Calculated properties

compound & space group & system & theory & result \\
\hline
(10$\bar{1}$0) hexagonal Sc$_{6}$NiTe$_{2}$ surface & P$\bar{6}$2m, no. 189 & - & r²SCAN+rVV10 & specific surface energy 1.02 J m⁻² \\
monoclinic LaNi$_{2}$In$_{2}$ & C2/m, no. 12 & - & DFT-r2SCAN & net magnetization 0.00 μB/atom \\
tetragonal Zn$_{3}$MnFe$_{8}$O$_{16}$ & P$\bar{4}$m2, no. 115 & - & Boltzmann equation in r²SCAN+U & relative contribution of phonon coherences to the lattice thermal conductivity at 300 K (BTE, r2SCAN+U) 3.28 %; average frequency-normalised phonon broadening at 300 K at the r2SCAN+U level 1.9 % \\
orthorhombic SrLa$_{2}$O$_{4}$ & Cmce, no. 64 & start: r²SCAN, carriers: holes & G0W0 from r²SCAN, with spin-orbit coupling where it matters, averaged at 300 K, over all directions & G₀W₀ mean hole effective mass m$_{h}$* 1.96 m_0 \\
tetragonal Ba$_{2}$LaMn$_{2}$O$_{7}$ & I4/mmm, no. 139 & - & DFT-r2SCAN & net magnetization 0.00 μB/atom \\
orthorhombic Sn$_{3}$GeO$_{8}$ & Immm, no. 71 & - & r²SCAN+rVV10 & net magnetization 0.00 μB/atom \\
zeta-Ti$_{4}$N$_{3}$ & - & - & r²SCAN+DMFT at 600 K with no U on the anions & conductivity spectral weight from 0 to 0.5 eV in DMFT, normalised to its band-theory value 99 %; visible light transmittance of a 10 nm metal film (DMFT) 34 %; DMFT solar absorptance of a flat surface 39.5 %; α$_{DMFT}$(λ = 5000 nm) 29.6 per μm; DMFT-calculated reflectivity R at λ = 5000 nm 87 %; paramagnetic gap from the DMFT optics calculation 0.0 eV \\
Lu2Mo2C3 & C2/m & (101) surface & DFT-r2SCAN & specific surface energy 2.18 J m⁻² \\
CrB-type VB & - & wavelength: 633, thickness: 10 & DFT-r2SCAN & b* color value (+ yellow, − blue) 1; C* (CIE L*C*h) 5; solar absorptance α$_{s}$ (flat surface) 43 %; visible light transmission (VLT) at 10 nm film thickness 26 %; bandwidth of hyperbolic dispersion 0.00 eV; reflectance difference between polarizations at 633 nm 6 points \\
monoclinic VAu$_{5}$ & C2/m, no. 12 & - & DFT-r2SCAN & net magnetization 0.00 μB/atom \\
Sr3GaN3 & P63/m & - & fully quasi-harmonic phonons in HSE06 (with r²SCAN's k-mesh correction) & full-QHA orientation-averaged linear expansion coefficient α$_{L}$ at 300 K with the HSE06 hybrid functional 13.3 10⁻⁶/K \\
monoclinic BaAs$_{3}$ & C2/m, no. 12 & - & DFT-r2SCAN & net magnetization 0.00 μB/atom \\